Calculated properties

DFT (r2SCAN) predicts that Sc6CoP2 (P-62m) has a Sc 3d PDOS per atom integrated over occupied states of 1.9, a normalized first moment of the occupied Sc 3d projected density of states about E$_{F}$ of -1.77 eV, a Co 3d PDOS per atom integrated over occupied states of 7.9, a normalized first moment of the occupied Co 3d projected density of states about E$_{F}$ of -1.94 eV, a P 3p PDOS per atom integrated over occupied states of 4.1 and a normalized first moment of the occupied P 3p projected density of states about E$_{F}$ of -3.69 eV.
DFT (r2SCAN) gives La2Pd4Al3 (Cmce) a La 5d PDOS per atom integrated over occupied states of 2.2, a normalized first moment of the occupied La 5d projected density of states about E$_{F}$ of -2.62 eV, a La 4f PDOS per atom integrated over occupied states of 0.2, a normalized first moment of the occupied La 4f projected density of states about E$_{F}$ of -2.21 eV, a Pd 4d PDOS per atom integrated over occupied states of 9.3 and a normalized first moment of the occupied Pd 4d projected density of states about E$_{F}$ of -3.61 eV.
DFT (r2SCAN) gives Pa$_{2}$AgAl$_{3}$ (P6$_{3}$/mmc) a Pa 6d PDOS per atom integrated over occupied states of 3.3, a normalized first moment of the occupied Pa 6d projected density of states about E$_{F}$ of -2.49 eV, a Pa 5f PDOS per atom integrated over occupied states of 1.7, a normalized first moment of the occupied Pa 5f projected density of states about E$_{F}$ of -0.85 eV, an Ag 4d PDOS per atom integrated over occupied states of 9.6 and a normalized first moment of the occupied Ag 4d projected density of states about E$_{F}$ of -5.73 eV.
DFT (r2SCAN) gives LiCa$_{3}$OsO$_{6}$ (R$\bar{3}$c) an Os 5d PDOS per atom integrated over occupied states of 5.3, a DOS-weighted average of E − E$_{VBM}$ over occupied Os 5d states of -4.47 eV, an O 2p PDOS per atom integrated over occupied states of 5.2 and a DOS-weighted average of E − E$_{VBM}$ over occupied O 2p states of -3.32 eV.
DFT (r2SCAN) gives Zr$_{5}$Si$_{3}$Bi (P6$_{3}$/mcm) a Bi 6p PDOS per atom integrated over occupied states of 3.3 and a normalized first moment of the occupied Bi 6p projected density of states about E$_{F}$ of -3.84 eV.
DFT (r2SCAN) predicts that Ti$_{2}$RhPtAl$_{2}$ (P$\bar{6}$m2) has an Al 3p PDOS per atom integrated over occupied states of 2.4 and a normalized first moment of the occupied Al 3p projected density of states about E$_{F}$ of -3.48 eV.
DFT (r2SCAN) gives Ba$_{2}$Pd$_{4}$InAs$_{3}$ (P$\bar{4}$m2) an In 5p PDOS per atom integrated over occupied states of 2.0, an As 4s PDOS per atom integrated over occupied states of 1.7, a normalized first moment of the occupied As 4s projected density of states about E$_{F}$ of -11.07 eV, an As 4p PDOS per atom integrated over occupied states of 3.9 and a normalized first moment of the occupied As 4p projected density of states about E$_{F}$ of -3.23 eV.
r²SCAN+rVV10 predicts that C$_{4}$H$_{6}$F$_{4}$Li$_{2}$N$_{2}$O$_{11}$S$_{4}$ (P$\bar{1}$) has a S 3p PDOS per atom integrated over occupied states of 1.4, a DOS-weighted average of E − E$_{VBM}$ over occupied S 3p states of -6.99 eV, an O 2p PDOS per atom integrated over occupied states of 4.7, a DOS-weighted average of E − E$_{VBM}$ over occupied O 2p states of -3.05 eV, a F 2p PDOS per atom integrated over occupied states of 5.4 and a DOS-weighted average of E − E$_{VBM}$ over occupied F 2p states of -5.10 eV.
DFT (r2SCAN) gives Nb2Cr4Si3C3 (C2/c) a C 2p PDOS per atom integrated over occupied states of 3.2 and a normalized first moment of the occupied C 2p projected density of states about E$_{F}$ of -5.04 eV.
DFT (r2SCAN) gives Ti$_{6}$MnP$_{2}$ (P$\bar{6}$2m) a Ti 3d PDOS per atom integrated over occupied states of 3.0, a normalized first moment of the occupied Ti 3d projected density of states about E$_{F}$ of -1.62 eV, a Mn 3d PDOS per atom integrated over occupied states of 5.9, a normalized first moment of the occupied Mn 3d projected density of states about E$_{F}$ of -2.16 eV, a P 3p PDOS per atom integrated over occupied states of 3.9 and a normalized first moment of the occupied P 3p projected density of states about E$_{F}$ of -4.16 eV.
DFT (r2SCAN) predicts that WPd$_{14}$Cu (P4/mmm) has a W 5d PDOS per atom integrated over occupied states of 4.5, a normalized first moment of the occupied W 5d projected density of states about E$_{F}$ of -3.65 eV, a Pd 4d PDOS per atom integrated over occupied states of 9.3, a normalized first moment of the occupied Pd 4d projected density of states about E$_{F}$ of -2.74 eV, a Cu 3d PDOS per atom integrated over occupied states of 9.7 and a normalized first moment of the occupied Cu 3d projected density of states about E$_{F}$ of -2.10 eV.
r²SCAN+rVV10 gives CuTa$_{2}$Se$_{5}$ (Cmcm) a Cu 3d PDOS per atom integrated over occupied states of 9.6, a normalized first moment of the occupied Cu 3d projected density of states about E$_{F}$ of -3.92 eV, a Ta 5d PDOS per atom integrated over occupied states of 3.8, a Se 4p PDOS per atom integrated over occupied states of 4.4 and a normalized first moment of the occupied Se 4p projected density of states about E$_{F}$ of -3.84 eV.
DFT (r2SCAN) gives FeCuZn$_{2}$ (R$\bar{3}$m) a Fe 3d PDOS per atom integrated over occupied states of 6.8, a normalized first moment of the occupied Fe 3d projected density of states about E$_{F}$ of -2.53 eV, a Cu 3d PDOS per atom integrated over occupied states of 9.8, a normalized first moment of the occupied Cu 3d projected density of states about E$_{F}$ of -3.28 eV, a Zn 3d PDOS per atom integrated over occupied states of 10 and a normalized first moment of the occupied Zn 3d projected density of states about E$_{F}$ of -7.79 eV.
DFT (r2SCAN) predicts that Ni$_{3}$Si (trinickel silicide) (Pm$\bar{3}$m) has a Ni 3d PDOS per atom integrated over occupied states of 8.9, a normalized first moment of the occupied Ni 3d projected density of states about E$_{F}$ of -2.19 eV, a Si 3p PDOS per atom integrated over occupied states of 3.0 and a normalized first moment of the occupied Si 3p projected density of states about E$_{F}$ of -5.14 eV.
r²SCAN+rVV10 predicts that Sr$_{2}$InSbS$_{5}$ (Cmc2$_{1}$) has a S 3p PDOS per atom integrated over occupied states of 4.9 and a DOS-weighted average of E − E$_{VBM}$ over occupied S 3p states of -2.61 eV.
DFT (r2SCAN) predicts that SrYIn$_{4}$O$_{8}$ (R3m) has an O 2p PDOS per atom integrated over occupied states of 5.0 and a normalized first moment of the occupied O 2p projected density of states about E$_{F}$ of -4.73 eV.
r²SCAN+U predicts that MnSnO$_{3}$ (manganese metastannate) (C2/c) has an O 2p PDOS per atom integrated over occupied states of 5.1 and a DOS-weighted average of E − E$_{VBM}$ over occupied O 2p states of -3.49 eV.
DFT (r2SCAN) predicts that Au$_{3}$Zn (R2) has an Au 5d PDOS per atom integrated over occupied states of 9.8, a normalized first moment of the occupied Au 5d projected density of states about E$_{F}$ of -4.75 eV, a Zn 3d PDOS per atom integrated over occupied states of 10 and a normalized first moment of the occupied Zn 3d projected density of states about E$_{F}$ of -7.78 eV.
DFT (r2SCAN) predicts that SrRh$_{2}$Zn$_{2}$B (P4/mmm) has a Rh 4d PDOS per atom integrated over occupied states of 8.5, a normalized first moment of the occupied Rh 4d projected density of states about E$_{F}$ of -3.05 eV, a Zn 3d PDOS per atom integrated over occupied states of 10, a normalized first moment of the occupied Zn 3d projected density of states about E$_{F}$ of -7.34 eV, a B 2p PDOS per atom integrated over occupied states of 2.5 and a normalized first moment of the occupied B 2p projected density of states about E$_{F}$ of -3.89 eV.
r²SCAN+U predicts that CsNiIrF$_{6}$ (Imma) has a F 2p PDOS per atom integrated over occupied states of 5.6 and a DOS-weighted average of E − E$_{VBM}$ over occupied F 2p states of -5.11 eV.
DFT (r2SCAN) gives SmMnSbO (P4/nmm) a Sm 5d PDOS per atom integrated over occupied states of 1.4, a DOS-weighted average of E − E$_{VBM}$ over occupied Sm 5d states of -4.44 eV, a Mn 3d PDOS per atom integrated over occupied states of 5.5, a DOS-weighted average of E − E$_{VBM}$ over occupied Mn 3d states of -3.26 eV, a Sb 5s PDOS per atom integrated over occupied states of 1.7 and a DOS-weighted average of E − E$_{VBM}$ over occupied Sb 5s states of -9.54 eV.
DFT (r2SCAN) gives La$_{2}$RhAgGa (P2$_{1}$/m) a La 5d PDOS per atom integrated over occupied states of 2.1, a normalized first moment of the occupied La 5d projected density of states about E$_{F}$ of -2.02 eV, a La 4f PDOS per atom integrated over occupied states of 0.2, a normalized first moment of the occupied La 4f projected density of states about E$_{F}$ of -1.80 eV, a Rh 4d PDOS per atom integrated over occupied states of 8.3 and a normalized first moment of the occupied Rh 4d projected density of states about E$_{F}$ of -2.59 eV.
DFT (r2SCAN) predicts that Y$_{4}$Pt$_{3}$Si (Pmm2) has an Y 4d PDOS per atom integrated over occupied states of 2.0, a normalized first moment of the occupied Y 4d projected density of states about E$_{F}$ of -2.57 eV, a Pt 5d PDOS per atom integrated over occupied states of 9.0, a normalized first moment of the occupied Pt 5d projected density of states about E$_{F}$ of -3.54 eV, a Si 3p PDOS per atom integrated over occupied states of 3.2 and a normalized first moment of the occupied Si 3p projected density of states about E$_{F}$ of -2.38 eV.
DFT (r2SCAN) gives Ta$_{2}$Nb$_{5}$Pt (I4/mmm) a Ta 5d PDOS per atom integrated over occupied states of 4.0, a normalized first moment of the occupied Ta 5d projected density of states about E$_{F}$ of -1.89 eV, a Nb 4d PDOS per atom integrated over occupied states of 4.3, a normalized first moment of the occupied Nb 4d projected density of states about E$_{F}$ of -2.01 eV, a Pt 5d PDOS per atom integrated over occupied states of 8.7 and a normalized first moment of the occupied Pt 5d projected density of states about E$_{F}$ of -4.38 eV.
r²SCAN+rVV10 gives NaPbLaCl$_{6}$ (P$\bar{3}$1c) a Cl 3p PDOS per atom integrated over occupied states of 5.5 and a DOS-weighted average of E − E$_{VBM}$ over occupied Cl 3p states of -1.63 eV.
r²SCAN+rVV10 gives Rb$_{3}$Na$_{3}$MgI$_{8}$ (R$\bar{3}$m) a Rb 4p PDOS per atom integrated over occupied states of 6.0, a DOS-weighted average of E − E$_{VBM}$ over occupied Rb 4p states of -9.72 eV, an I 5p PDOS per atom integrated over occupied states of 5.7 and a DOS-weighted average of E − E$_{VBM}$ over occupied I 5p states of -0.87 eV.
DFT (r2SCAN) predicts that CoRh$_{4}$Pt$_{5}$ (Pmmm) has a Co 3d PDOS per atom integrated over occupied states of 7.6, a normalized first moment of the occupied Co 3d projected density of states about E$_{F}$ of -2.85 eV, a Rh 4d PDOS per atom integrated over occupied states of 8.2, a normalized first moment of the occupied Rh 4d projected density of states about E$_{F}$ of -2.81 eV, a Pt 5d PDOS per atom integrated over occupied states of 8.9 and a normalized first moment of the occupied Pt 5d projected density of states about E$_{F}$ of -3.82 eV.
DFT (r2SCAN) gives Mg$_{4}$NiPt$_{15}$ (P4/mmm) a Ni 3d PDOS per atom integrated over occupied states of 8.8, a normalized first moment of the occupied Ni 3d projected density of states about E$_{F}$ of -1.87 eV, a Pt 5d PDOS per atom integrated over occupied states of 9.0 and a normalized first moment of the occupied Pt 5d projected density of states about E$_{F}$ of -3.40 eV.
DFT (r2SCAN) gives SrCoGa$_{5}$ (P4/mmm) a Co 3d PDOS per atom integrated over occupied states of 8.0, a normalized first moment of the occupied Co 3d projected density of states about E$_{F}$ of -1.53 eV, a Ga 4s PDOS per atom integrated over occupied states of 1.2, a normalized first moment of the occupied Ga 4s projected density of states about E$_{F}$ of -5.89 eV, a Ga 4p PDOS per atom integrated over occupied states of 2.1 and a normalized first moment of the occupied Ga 4p projected density of states about E$_{F}$ of -2.95 eV.
r²SCAN+rVV10 predicts that NH$_{4}$(H$_{3}$PO$_{4}$)(H$_{2}$PO$_{4}$) (P2$_{1}$/c) has an O 2p PDOS per atom integrated over occupied states of 5.0 and a DOS-weighted average of E − E$_{VBM}$ over occupied O 2p states of -2.74 eV.
DFT (r2SCAN) gives 6R-CaSi2 (R-3m) a Si 3p PDOS per atom integrated over occupied states of 3.2 and a normalized first moment of the occupied Si 3p projected density of states about E$_{F}$ of -3.64 eV.
DFT (r2SCAN) gives PdAuF4 (C2/c) a Pd 4d PDOS per atom integrated over occupied states of 8.0, a normalized first moment of the occupied Pd 4d projected density of states about E$_{F}$ of -3.17 eV, an Au 5d PDOS per atom integrated over occupied states of 9.4, a normalized first moment of the occupied Au 5d projected density of states about E$_{F}$ of -2.93 eV, a F 2p PDOS per atom integrated over occupied states of 5.6 and a normalized first moment of the occupied F 2p projected density of states about E$_{F}$ of -4.74 eV.